Task: estimate the r2SCAN molecular dynamics result for the recoil ejection of Si from the surface of rearranged form of amorphous Si3N4 with NH2 and NH (kick along the outward normal to the Si atom, which has 4 Si-N bonds to the surface and lies 3.29 Å below the highest atom, 1.16 nm² cell at 0 K, one trajectory after a recoil of 19.35 eV) (remark: a learned potential made the glass).
Answer: displacement of Si along the outward surface normal after 4.81 fs 0.54 Å, displacement of Si along the outward surface normal after 10.4 fs 1.06 Å, displacement of Si along the outward surface normal after 16.51 fs 1.59 Å, displacement of Si along the outward surface normal after 21.97 fs 2.02 Å, displacement of Si along the outward surface normal after 29.17 fs 2.54 Å and displacement of Si along the outward surface normal after 37.57 fs 3.06 Å

Task: estimate the RPBE//r2SCAN+rVV10 result for the reaction Al(OCH3)* + 2 F* → Al vacancy + AlF2(OCH3)(g) at a top Al atom (originally bonded to 2 O and 2 F) on non-crystalline Al$_2$O$_3$ with 7.2 F atoms per square nanometre (surface unit cell of 1.11 nm²) (remark: not checked against measurements; one patch of a glass that a learned potential made; the surface is metastable, as it has a lower form).
Answer: etch product desorption energy 1.56 eV

Task: estimate the CCSD(T)//ωB97X-D3(BJ) result for cleavage of the GeBr$_3$–F bond in gas-phase GeFBr$_3$ (remark: not checked against measurements).
Answer: BDE(0 K) 5.05 eV

Q: What does hybrid DFT (HSE06) give for SrMg (Pm-3m) (r2SCAN structure)?
A: The ballistic conductance per unit area across the (001) plane is 0.472 ×10¹⁵ S/m², the ballistic conductance per unit area across the (110) plane is 0.543 ×10¹⁵ S/m² and the ballistic conductance per unit area across the (111) plane is 0.577 ×10¹⁵ S/m².

Q: What does scalar-relativistic r2SCAN give for a pair of neutral K and Os atoms in vacuum (lowest state identified, negative values mean the osmium end is negative)?
A: The dipole moment μ at an interatomic distance of 2.2 Å is -6.31 D and the dipole moment μ at an interatomic distance of 2.4 Å is -6.77 D.

Q: What does PBE0-D3(BJ) on r2SCAN+rVV10 geometries give for the reaction Si-Si + H2O → Si-OH + H-Si of one molecule with one Si-Si bond in hydrogenated amorphous SiC with 42 atomic percent hydrogen (simulated as Si$_{40}$C$_{44}$H$_{60}$) (at a single typical bond 2.4 Å long, where the attacked atom has 1 Si–H, 1 Si–C and 2 Si–Si bonds and the leaving atom has 3 Si–C and 1 Si–Si, its back-bonds at 89°, 111° and 119° to the reacting bond) (remark: not checked against measurements; the glass is a bond-switching model)?
A: The energy of the unreacted molecule adjacent to the bond vs. the isolated molecule and guest-free glass is -0.45 eV.

Q: What does PBEsol (partly with r2SCAN force constants) + T-matrix and Boltzmann transport give for the $\mathrm{Ag_{Si}}$ defect in 4H-carborundum (4H phase, Si h-site, charge q = 0, 3 unpaired spins, defect density 1e20 cm⁻³, isotropic average) (remark: the same calculation in r2SCAN missed its lab check; leaves out scattering by the defect's spin or reorientation; from a small supercell, whose images affect the defect strongly)?
A: The κ$_{lat}$ at 300 K with the defects modeled as pure mass disorder is 169 W/m-K and the LTC at 300 K with the defect modelled solely by changes in interatomic force constants is 233 W/m-K.

Task: estimate the rev-vdW-DF2 result for an adlayer of atomic O on N/Ti-terminated TiN(100) (1.07 nm² cell) (remark: not checked against measurements).
Answer: mean formation energy per adsorbate at 0.9 per nm², against O$_2$(g) -3.04 eV, mean formation energy per adsorbate at 3.7 per nm², against O$_2$(g) -2.79 eV and mean formation energy per adsorbate at 5.6 per nm², against O$_2$(g) -2.56 eV

Q: What does PBE0-D3(BJ)//ωB97X-D3(BJ) give for I-atom loss on electron ionization of gaseous HfOI$_2$ (products: HfOI⁺ + I + 2 e⁻) (remark: not checked against measurements)?
A: The thermochemical onset at 0 K is 11.04 eV.

Q: What does r2SCAN+rVV10 give for initially bare GaAs(110), after adsorbing 4.4 Cl per nm² (1.35 nm² cell) (remark: a rebuilt layer, which a real surface needn't reach)?
A: The back bonds broken per computational cell is 3.

Q: What does RPBE//r2SCAN+rVV10 give for the reaction PH3(g) → PH2* + H* (dissociative adsorption) at the two atoms of one dimer (bare Si and bare Si) on clean Si(001)-2×1, with one Ge atom in the nearest like top site that isn't bonded to the site (2.36 nm² cell) (remark: r2SCAN+rVV10 missed its lab check on barriers)?
A: The transition-state energy relative to the separated reactants is -0.02 eV and the reverse reaction barrier is 1.70 eV.

Q: What does scalar-relativistic r2SCAN give for a pair of neutral Ar and Kr atoms in vacuum (for the lowest-energy unrestricted determinant found)?
A: The ⟨S^2⟩ at 3 Å separation is 0.00, the ⟨S^2⟩ at 3.25 Å separation is 0.00 and the ⟨S^2⟩ at 3.5 Å separation is 0.00.